Computed values

Compound  Space group  Case  Functional  Remark  Result
amorphous In-Ga-Zn oxide (In:Ga:Zn = 5:1:6)  -  O atom (neighbours Zn at 1.94 Å (which has 3 O), Zn at 1.98 Å (4 O), Zn at 1.98 Å (4 O), In at 2.16 Å (5 O); 3.17 Å from the defect) at an O vacancy (charge +2; the missing O was bonded to 1 In and 2 Zn; nearest metals In at 2.2 Å, Zn at 2.7 Å, Zn at 2.8 Å, Zn at 2.8 Å and Zn at 3.0 Å)  LAK with a full core hole on r2SCAN geometries  such values missed their lab check; a learned potential made the glass; includes a lasting rearrangement of the glass  chemical shift of the O K absorption edge onset vs. the same atom with the defect absent -0.03 eV; centre-of-gravity shift of the O K-edge absorption spectrum with respect to the same atom in the defect-free cell -0.04 eV
amorphous indium zinc oxide with an atomic In:Zn ratio of 1:5  -  In atom (bonded to 5 O; 3.02 Å from the defect) at an O vacancy holding one H (charge +1; as H on metal; the missing O was bonded to 4 Zn; nearest metals Zn at 1.9 Å, Zn at 2.0 Å, Zn at 2.0 Å, Zn at 2.6 Å and In at 3.0 Å)  LAK on r2SCAN geometries  such values missed their lab check, which had only other elements; a learned potential made the glass  ¹¹⁵In quadrupole coupling C_Q (eQV_zz/h) -270 MHz
α-quartz SiO2  P3221  Hf on Si's site next to S on O's site, charge -1, spin 1/2, about C1 symmetry, nucleus: Si with 3 O at 1.64 to 1.66 Å and 1 S at 2.06 Å, 3.03 Å from the atom with the most spin  DD-PBE0 on HSE06 geometries  this charge is never the stable one  Voronoi spin population of the atom 0.198 electrons
S-doped anatase TiO2 (1 S replacing O per 16 f.u.)  -  stress-free, space group Pm, the ideal anatase cell's axes a ≤ b, single domain at 0 K and fixed strain  DFT (LDA)  the same calculation in r2SCAN+rVV10 missed its lab check; functionals give different space groups; the cell is polar, so this may be a frozen ferroelectric's response  minimum eigenvalue of the total (electronic + ionic) dielectric tensor 27.6; intermediate principal value of the static permittivity tensor 45.0; highest principal value of the static permittivity tensor 83.4
ZnCl adsorbed on Ru(0001) precovered with 15.7 Zn per nm²  -  1.02 nm² cell  rev-vdW-DF2  -  shortest zinc-zinc bond from adsorbate to surface 2.59 Å; Zn-Cl bond length of the adsorbed species 2.12 Å
SiClF* dissociation to SiCl* + F* on the CoSi2(110) surface exposing both Co and Si  -  -  harmonic transition-state theory on RPBE//rev-vdW-DF2  -  base-10 logarithm of the forward reaction rate constant in s⁻¹ at 200 °C 5.3; base-10 logarithm of the forward reaction rate constant in s⁻¹ at 300 °C 6.6; base-10 logarithm of the forward reaction rate constant in s⁻¹ at 400 °C 7.5; 300 °C reverse rate constant per site at unit coverages, log10(k/s⁻¹) 4.0
amorphous mixed oxide of indium, gallium and zinc in the atomic proportions 5:1:3  -  Zn atom (bonded to 5 O; 3.18 Å from the defect) at interstitial H (charge -1; as H on metal; nearest metals In at 1.8 Å, In at 1.9 Å, Zn at 2.8 Å, Ga at 2.9 Å and Zn at 3.2 Å)  DFT-r2SCAN  such values missed their lab check; a learned potential made the glass; usually not the lowest form at this charge  zinc-67 quadrupolar coupling C_Q -16.0 MHz; quadrupole asymmetry parameter η 0.75
bare Pt(111)  -  ordered monolayer of the thiol C6H5F9S (R-SH → RS* + ½ H2, R = 1H,1H,2H,2H-perfluorohexyl), 2.5 molecules per nm², 1 per cell  r2SCAN+rVV10 on rev-vdW-DF2 geometries  this kind of calculation missed its lab check; such changes were mostly too negative  overlayer-induced change in work function ΔW -0.72 eV
hydroxyl-covered wurtzite-type ZnO(0001) bearing 5.6 bridge-bonded OH groups per square nanometer  -  C atom (bonded to H, 2 C and Hf) of intact adsorbed HfCp(NMe2)3, coverage 0.92 per nm²  r2SCAN on r2SCAN+rVV10 geometries  the slab has an unscreened polarization field; partly dissociated, with a bond stretched by over 18%; a bond of the surface opens  C Bader charge (ground state) -0.30 e; net Bader charge of the core-ionized carbon atom, core-hole charge included -1.32 e; increase in the adsorbate's Bader electron population with the core hole (an overestimate of the charge transfer) 0.14
diamond-cubic germanium  -  Bi_Ge-V_Ge pair, at the measured lattice, charge -2, spin 1/2, about Cs symmetry, nucleus: Ge with 4 Ge at 2.45 to 2.46 Å, 4.24 Å from the atom with the most spin, mean of 2 alike  DFT-HSE06  probably depends on the cell's size; sensitive to the k-mesh  Voronoi spin population of the atom 0.017 electrons; s-orbital spin population in the atom's PAW sphere 0.001 electrons; p contribution to the site's PAW-sphere spin magnetisation 0.010 electrons
anatase titanium dioxide  -  interstitial Br diffusion, path: the lowest for long-range travel within one plane, charge -1  DFT-HSE06  not checked against measurements  migration energy 0.87 eV; migration volume (positive if pressure raises the barrier) -5.4 Å^3; biaxial strain sensitivity of the activation energy for migration, (001) plane, tension positive -101 meV/%; lowest (signed) strain coefficient of the migration energy among orientations, under uniaxial tension along [100] -112 meV/%; maximum strain derivative of the migration barrier over orientations, uniaxial stress along [100] (tensile strain positive) 32 meV/%
wurtzite AlN  P63mc  Ti on Al's site next to interstitial H, charge -2, spin 1, about Cs symmetry, nucleus: Al with 4 N at 1.85 to 1.90 Å, 3.13 Å from the atom with the most spin  PBEsol on HSE06 geometries  the isotropic part lacks core polarization  ²⁷Al isotropic hyperfine coupling constant 12.1 MHz; ²⁷Al dipolar hyperfine coupling b (A∥ = a_iso + 2b) 0.30 MHz
rhodium (Rh)  Fm-3m, No. 225  decohesion at a (111) layer of lanthanum atoms substituting for rhodium, 4.0 La per nm² or 1 per 4 primitive cells of the plane, neutral cell, cut between atomic planes 2.19 Å apart  DFT-r2SCAN  r2SCAN probably overstates the clean faces' magnetism  max. atomic magnetic moment (rigid opening displacement δ = 2.2 Å) 0.47 μB; maximum atomic moment m_max in the large-separation limit of rigid cleavage 0.51 μB
gas-phase dissociative electron attachment e⁻ + TeMe(OSiMe3) → Te(OSiMe3) + CH3⁻  -  -  CCSD(T)//ωB97X-D3(BJ)  not checked against measurements  thermochemical reaction threshold ΔE(0 K) 2.18 eV
zircon-type hafnium silicate  -  Ti_Hf-V_Si pair, charge -3, spin 1/2, about Cs symmetry, nucleus: Ti with 6 O at 1.75 to 2.39 Å, part of the defect, 3.73 Å from the atom with the most spin  DD-PBE0 on HSE06 geometries  -  Voronoi spin population of the atom 0.001 electrons
cubic BN (F-43m) doped with Be on 1.56% of the B sites (1.3×10²¹ cm⁻³)  -  periodic array of neutral dopants, at the undoped r2SCAN lattice, no spin-orbit coupling  DFT-r2SCAN  not checked against measurements  band velocity at EF normalised to the undoped value after correction for band folding by the dopant array 0.92; Fermi-surface spectral weight of the unfolded band 88 %; Be band character at EF 2.0 %; wavefunction weight of the undoped band on the replaced atom at kF 0.2 %
β-Si3N4(0001) with 6.0 OH and 6.0 NH per nm²  -  C atom (bonded to H, 2 C and Mg; one of 10 alike) of intact adsorbed MgCp2, coverage 0.67 per nm²  r2SCAN ΔSCF on r2SCAN+rVV10 geometries  not checked against measurements; the surface is metastable, as it has a lower form  ΔEB(C 1s) relative to C bound to H, 2 C and Mg in the free Mg(C5H5)2 molecule -1.09 eV; initial-state contribution to the C 1s core-level shift relative to C bonded to H, 2 C and Mg in gaseous MgCp2 -0.16 eV; final-state (screening) contribution to the C 1s binding-energy shift relative to C bonded to H, 2 C and Mg in gaseous MgCp2 -0.93 eV
MgZnO2  Pmc21  P on Zn's site, an ordered alloy, with the pure elements as reservoirs  rev-vdW-DF2 with HSE06 band edges  an unsure finite-size correction; not checked against measurements  defect formation energy at mid-gap -1.04 eV; equilibrium charge state for a mid-gap Fermi level 3 e
ordered Hf0.5Zr0.5O2  Pc, No. 7  Ag_Hf defect, polar orthorhombic phase, Hf and Zr in alternate (001) planes, charge 0, spin 1/2, about C1 symmetry, nucleus: Zr with 7 O at 2.02 to 2.27 Å, 2.1 Å from the atom with the most spin  PBEsol on HSE06 geometries  hardly checked against measurements for such a metal; the isotropic part is numerically unsure by about 3 MHz; the isotropic part lacks core polarization  isotropic component of the ⁹¹Zr hyperfine tensor 9.43 MHz
tungsten (W)  Im-3m, No. 229  unsupported 1.12-nm-thick nanosheet with (110) faces, made, 5 atomic layers, with 7 F atoms/nm² adsorbed in an ordered layer on the top face  DFT-r2SCAN  -  relaxed interlayer distance between layers 1 and 2 from the top 2.176 Å; relaxed interlayer distance between layers 2 and 3 from the top 2.251 Å; relaxed interlayer distance between layers 3 and 4 from the top 2.252 Å
adsorbate-free Si(001)-(2x1)  -  band of the bend of GeH bonded to Ge and two Si (2 modes per cell) at the reacting site after the step Ge2H6(g) → Ge2H5* + H* (at the two atoms of one dimer (bare Ge and bare Ge)), 2.4 nm² cell  r2SCAN+rVV10  the product may have lower forms  intensity-weighted average harmonic wavenumber 563 cm⁻¹; harmonic frequency ω of the deuterated analog (D for H) 402 cm⁻¹
C2H5 adsorbed on Mo(110) precovered with 2.9 (CH3)3CN per nm²  -  1.75 nm² cell  rev-vdW-DF2  -  shortest C–Mo bond length between adsorbate and surface 2.26 Å; shortest H–Mo bond length between adsorbate and surface 2.10 Å; max. C-H bond length (adsorbate) 1.15 Å; C-C bond length of the adsorbed species 1.52 Å
wurtzite AlN with Sr on 4.17% of the cation sites and Ge on 4.17% of the cation sites  -  stress-free, one quasi-random Al44Sr2Ge2N48 cell, lowest unconstrained path found for polarization reversal in 48 formula units  r2SCAN+rVV10  not checked against measurements  transition-state energy for polarization switching, relative to the initial polar state 87.4 meV per formula unit
C on a Si site at the Si-terminated CoSi2(111)/N-terminated wurtzite AlN(000-1) coincidence interface  -  one solute atom per 1.10 nm², matched at 9:13 surface cells, rotated by 13.9°, AlN strained by 0.7% and 0.7%  DFT-PBEsol  not checked against measurements; an idealized interface, with no sites tried inside the AlN; may depend strongly on the coverage  impurity segregation energy at the most favourable site with respect to a substitutional lattice site in bulk CoSi2 (negative = exothermic) -0.76 eV
m-hafnium oxide  -  Nb_Hf-V_O pair, charge -2, spin 1/2, on the O site with 4 Hf at a mean 2.20 Å, about C1 symmetry, nucleus: O with 2 Hf at 2.01 to 2.02 Å and 1 Nb at 2.08 Å, 2.08 Å from the atom with the most spin  DFT-HSE06  the sign means little, as η is near 1  eQV_zz/h at the ¹⁷O nucleus -1.02 MHz; η 0.96
amorphous gallium zinc oxide with an atomic Ga:Zn ratio of 1:2  -  O atom (neighbours Ga at 1.83 Å (which has 4 O), Zn at 1.99 Å (4 O), Zn at 2.12 Å (4 O), Zn at 2.13 Å (5 O)), defect-free, quenched sample 2, 1 eV broadening, energy scale calibrated to ZnO's measured peak  r2SCAN with a full core hole  not checked against measurements; a learned potential made the glass  oxygen K-edge photoabsorption cross section at peak 1 of 3 0.95 Mb; σ_peak (O K-edge, 2nd of 3 peaks) 1.04 Mb; σ_abs at the 3rd of 3 O K-edge peaks 0.41 Mb
gaseous diborane (B2H6)  -  B atom (bonded to 4 H and B; one of 2 alike), isolated molecule  all-electron r2SCAN ΔSCF on r2SCAN+rVV10 geometries  -  B 1s binding energy shift relative to B bonded to 3 Cl in gas-phase BCl3 -3.18 eV
gaseous YMeCl2  -  name: dichloro(methyl)yttrium  binary-encounter-Bethe (BEB) theory on G0W0 levels//ωB97X-D3(BJ)  not checked against measurements  Maxwellian electron-impact ionization rate coefficient at Te = 2 eV 4.2e-16 m³/s; Maxwellian electron-impact ionization rate coefficient at Te = 3 eV 3.6e-15 m³/s; Maxwellian electron-impact ionization rate coefficient at Te = 5 eV 2.3e-14 m³/s; Maxwellian electron-impact ionization rate coefficient at Te = 10 eV 1.1e-13 m³/s
protonolysis reaction NbClF4(g) + HCl(g) → NbCl2F3(g) + HF(g)  -  -  PBE0-D3(BJ)//ωB97X-D3(BJ)  the same calculation in ωB97M-V missed its lab check on activation energies; the saddle lies below the separated products  Δ‡H at 298 K (singlet PES, referenced to separated reactants) 20.7 kJ mol⁻¹
monoclinic zirconia  P2_1/c, No. 14  Tc_Zr defect, charge +2, spin 1/2, about C1 symmetry, nucleus: Tc with 7 O at 1.81 to 2.34 Å, part of the defect and with the most spin  DD-PBE0 on HSE06 geometries  transition-metal guests' couplings missed their lab check; the orbital term is left out, and may be large  ⁹⁹Tc dipolar hyperfine constant b (A∥ = a + 2b) 134 MHz
vapor-phase ligand metathesis of SiH(CH3)3 with SiH4 giving SiH2(CH3)2 and SiH3CH3  -  -  PBE0-D3(BJ)//ωB97X-D3(BJ)  not checked against measurements  H(products) − H(reactants) at 298 K 3.8 kJ mol⁻¹
the aqueous oxidation of the Si-H bond of SiH(GeH3)(OH)-H (a cluster model of SiGe) by peracetic acid  -  3 further explicit waters, etchant at 1 mol/L, multistep oxidation  r2SCAN-D4/SMD//B3LYP-D4  this method missed its lab check; the change with temperature is unreliable  base-10 logarithm of the per-bond Eyring rate in s⁻¹ at 80 °C and an etchant concentration of 1 mol L⁻¹ 3.1